DFT results

[CCSD(T)//ωB97X-D3(BJ)] the gas-phase dissociative electron attachment e⁻ + SiFCl2Br → SiFClBr⁻ + Cl (remark: not checked against measurements): thermochemical threshold energy at 0 K = 1.87 eV
[r2SCAN-D4//ωB97X-D3(BJ)] dissociative electron attachment to gas-phase SiH₂FCl yielding Cl⁻ and SiH₂F (remark: not checked against measurements): thermochemical threshold energy at 0 K = 1.22 eV
[PBE0-D3(BJ)//ωB97X-D3(BJ)] gas-phase dissociative ionization e⁻ + Pt(allyl)2 → Pt(allyl) + allyl⁺ + 2 e⁻ (remark: not checked against measurements): thermochemical threshold energy at 0 K = 12.19 eV
[ωB97M-V//ωB97X-D3(BJ)] dissociative electron attachment to gas-phase SiCl₂(NiPr₂) forming NiPr₂⁻ and SiCl₂ (remark: not checked against measurements): thermochemical threshold energy at 0 K = 1.30 eV